Computed values

When the reaction Al* + 3 F* + SiBr4(g) → Al vacancy + AlF2Br(g) + SiFBr3(g) at a top Al atom (originally bonded to 6 F) on α-AlF3(01-12) at its sixfold site (1.92 nm² cell) is calculated with HSE06-D3(BJ)//r²SCAN+rVV10 (remark: r2SCAN+rVV10 missed its lab check on which materials etch), the overall reaction energy per atom removed is 5.04 eV.
We ran r²SCAN+rVV10 on the reaction Ga* + 3 F* + 2 NH3(g) → Ga vacancy + GaF3(NH3)2(g) at a top Ga atom (originally bonded to 5 F) on amorphous GaF3 (1.39 nm² cell) (remark: not checked against measurements; one site of one small amorphous model) and found that its overall reaction energy per atom removed is 0.36 eV.
We ran ωB97M-V//r²SCAN+rVV10 on the reaction Y* + 3 CF3COOH(g) → Y vacancy holding 3 H + Y(CF3COO)3(g) at a top Y atom (originally bonded to 5 O) on bare bixbyite Y2O3(111) (1.94 nm² cell) (remark: r2SCAN+rVV10 missed its lab check on which materials etch) and found that its overall reaction energy per atom removed is -0.89 eV.
We ran RPBE//r²SCAN+rVV10 on the reaction Sc* + 3 F* + 3 C2H6(g) → Sc vacancy + Sc(C2H5)3(g) + 3 HF(g) at a top Sc atom (originally bonded to 5 F) on fivefold site of ScF3(100) (1.62 nm² supercell) (remark: r2SCAN+rVV10 missed its lab check on which materials etch; includes a rearrangement of the surface; the vacancy's form may be peculiar to r2SCAN+rVV10) and found that its overall reaction energy per atom removed is 12.77 eV.
We ran rev-vdW-DF2//r²SCAN+rVV10 on the reaction Pb* + 2 F* + 2 PMe3(g) → Pb vacancy + PbF2(PMe3)2(g) at a top Pb atom (originally bonded to 7 F) on β-PbF2(111) (1.35 nm² cell) (remark: not checked against measurements; the vacancy's form may be peculiar to r2SCAN+rVV10) and found that its overall reaction energy per atom removed is 1.91 eV.
When the reaction Zr* + 4 F* + HCl(g) → Zr vacancy + ZrF3Cl(g) + HF(g) at a top Zr atom (originally bonded to 6 F; already out on the surface, 6.4 Å from its lattice site) on m-ZrO2(-111) fluorinated to 18.0 F per nm² (1.33 nm² cell of a rebuilt version of the surface) is calculated with HSE06-D3(BJ)//r²SCAN+rVV10 (remark: r2SCAN+rVV10 missed its lab check on which materials etch; the surface has many rebuilt forms, and lower ones may exist; the surface is metastable, as it has a lower form), the overall reaction energy per atom removed is 2.60 eV.
When the reaction Ni* + 2 F* + HBr(g) → Ni vacancy + NiFBr(g) + HF(g) at a top Ni atom (originally bonded to 5 F) on NiF2 (110) (1.20 nm² supercell) is calculated with RPBE//r²SCAN+rVV10 (remark: r2SCAN+rVV10 missed its lab check on which materials etch), the overall reaction energy per atom removed is 2.00 eV.
When the etch reaction ZnF2(s) + 2 CH3CN(g) → ZnF2(CH3CN)2(g) of ZnF2(s) in P42/mnm is calculated with ωB97M-V//r²SCAN+rVV10 (remark: only r2SCAN+rVV10 has a lab check's verdict), the overall reaction energy per atom removed is 1.61 eV.
When the reaction Zr* + 4 F* + NH3(g) → ZrF3(NH2)(g) + HF(g) at the added Zr atom (originally bonded to 6 F) on β-ZrF4(100) with one added ZrF4 unit (1.54 nm² cell) is calculated with HSE06-D3(BJ)//r²SCAN+rVV10 (remark: r2SCAN+rVV10 missed its lab check on which materials etch), the overall reaction energy per atom removed is 2.81 eV.
When the reaction La* + 3 Cl* + 2 THF(g) → La vacancy + LaCl3(THF)2(g) at a top La atom (originally bonded to 8 Cl) on LaCl3 (10-10) (1.96 nm² supercell) is calculated with HSE06-D3(BJ)//r²SCAN+rVV10 (remark: not checked against measurements), the overall reaction energy per atom removed is 2.73 eV.
When the reaction Al* + 3 F* + SiCl4(g) → Al vacancy + AlF2Cl(g) + SiFCl3(g) at a top Al atom (originally bonded to 3 F and 3 O) on fluorinated α-Al2O3(0001), with 10.2 F per nm² (in a rebuilt form of the surface, 1.37 nm² cell) is calculated with ωB97M-V//r²SCAN+rVV10 (remark: r2SCAN+rVV10 missed its lab check on which materials etch; the surface has many rebuilt forms, and lower ones may exist), the overall reaction energy per atom removed is 4.34 eV.
We ran r²SCAN+rVV10 on the reaction Sn* + 4 F* + HI(g) → Sn vacancy + SnF3I(g) + HF(g) at a top Sn atom (originally bonded to 5 O and 1 F) on fluorinated rutile SnO2(110) (9.3 F/nm²) (1.29 nm² supercell) (remark: this method missed its lab check on which materials etch; sensitive to the slab's thickness) and found that its overall reaction energy per atom removed is 5.21 eV.
When the etch reaction CrF3(s) + HCl(g) → CrF2Cl(g) + HF(g) of CrF3(s) in R-3c is calculated with ωB97M-V//r²SCAN+rVV10 (remark: only r2SCAN+rVV10 has a lab check's verdict), the overall reaction energy per atom removed is 3.55 eV.